First-principles data

Calculations on CuCoPtTi (P21/m, No. 11) with hybrid DFT (HSE06) yield a formation energy from the elements of -0.30 eV per atom.

With PET-MAD-S 1.6 (machine-learned potential), we obtain for Mg4Pd5Au (P4/mmm) a formation energy from the elements of -0.63 eV per atom.